According to hybrid DFT (HSE06), strontium nickelate (Pnma) has a calculated band gap of 3.21 eV.
At the r2SCAN+rVV10 level, the (100) surface plane of Be₃Cd₂SSe₄ (P2₁) shows a surface energy of 0.52 J/m².
According to DFT (r2SCAN), Sc12Co6Ge (Im-3) has a calculated band gap of 0.00 eV.
According to r2SCANh, the calcium mercury tin oxide Ca₂₃HgSn₄O₃₂ (Cmmm) has a calculated band gap of 3.69 eV.
At the DFT (r2SCAN) level, LiPa3O8 (Pm-3m) shows an electronic permittivity by r2SCAN of 5.37.
At the r2SCAN+rVV10 level, IrSbP (P21) shows a volume of 18.5 Å³ per atom.
At the vdW-DF-cx level, GeAs (P-6m2) shows a volume of 23.5 Å³ per atom.
At the DFT (r2SCAN) level, BBaN₇O₂Si₅ (P1) shows a shear modulus of 115 GPa and a Young's modulus of 285 GPa.
At the hybrid DFT (HSE06) level, Na₆O₈V (P2₁/m) shows a calculated band gap of 1.06 eV.
At the r2SCANh level, Ag₂BaGeS₄ (I4̄2m) shows a net magnetic moment of 0.00 μB per atom.
When AgSbS2 (C2/c) is measured, the density is 5.2 g/cm³ (miargyrite). According to r2SCAN+rVV10, alpha-silver antimony disulfide (C2/c) has a density of 5.25 g/cm³, an energy above competing phases of -4 meV/atom and a cohesive energy of 3.29 eV/atom.
At the DFT (r2SCAN) level, the (0001) surface plane of manganese oxide Mn₅O₈ (R3̄m) shows an adsorption energy of whole H2O in r2SCAN of -0.91 eV.
At the DFT (r2SCAN) level, intermetallic Ti₂VMo₃Os (Pnma) shows a mean energy of a set of vacancies of 3.08 eV.
At the DFT (r2SCAN) level, Li2ThGe2 (P4/nmm) shows a formation energy of -0.59 eV per atom.
According to r2SCAN+rVV10, Ti4TaWRe2Cd2 (P4mm) has a net magnetic moment of 0.00 μB per atom.
At the DFT (r2SCAN) level, the (011) surface plane of indium tin oxide In₂SnO₅ (Pnma) shows a surface energy of 1.19 J/m².
According to r2SCAN+rVV10, Sr3SnF2 (Cmcm) has a density of 4.26 g/cm³, an energy above competing phases of 18 meV/atom and a cohesive energy of 4.35 eV/atom.
At the r2SCAN+rVV10 level, HLi₂O₄V (P2₁) shows an energy above competing phases of 33 meV/atom.
According to the study of a defect (r2SCAN+rVV10, along one configuration coordinate), antimony replacing tellurium in AlCd₂LiMg₄Te₈ (I4̄m2) has a room-temperature width of the acceptor's emission band of 0.33 eV and a defect's Huang-Rhys factor of 13.8.
According to DFT (r2SCAN), the (202̄1) surface plane of zirconium tantalum nitride Zr₃Ta₂N₄ (P6₃/mmc) has a surface energy of 2.50 J/m².
According to hybrid DFT (HSE06), Hf₃N₃O₉Sc₅ (R3̄) has a volume of 12.2 Å³ per atom.
According to DFT (r2SCAN), the (010) surface of NaAgBeSiS4 (Pc) has an ionization potential of 6.14 eV.
At the r2SCAN+U level, the (110) surface of Ti2Si2O7 (C2/m) shows an adsorption energy of H2O on a metal or metalloid ion of -1.06 eV, an adsorption energy of NH3 on a metal or metalloid ion of -1.16 eV and an adsorption energy of H2O on a metal or metalloid ion less that of NH3 of 0.10 eV.
At the G0W0 from r2SCAN, before the exciton level, the hafnium tin oxide Hf₅Sn₇O₂₄ (P1) shows a calculated band gap by G0W0, before the exciton of 5.25 eV.